Computed values

Sc4La2As2S [Cm, #8] by MACE-MPA-0 (machine-learned potential) -> formation energy from the elements -1.01 eV atom⁻¹
Ta-Mo-Co compound Ta6MoCo5 [Immm, #71] by SevenNet-0 (machine-learned potential) (remark: not the ground state) -> formation energy from the elements -0.15 eV atom⁻¹
1T-NbS2 by PET-OMAD-S (machine-learned potential) (remark: doubtful: it includes the strain energy of another functional's geometry) -> formation energy from the elements -1.09 eV atom⁻¹; vs experiment: NbS2 (phase not stated): formation enthalpy -356 kJ/mol (298.15 K)
ordered Mg0.25Zn0.75Co [P4/mmm, #123] by HSE06 -> formation energy from the elements -0.11 eV atom⁻¹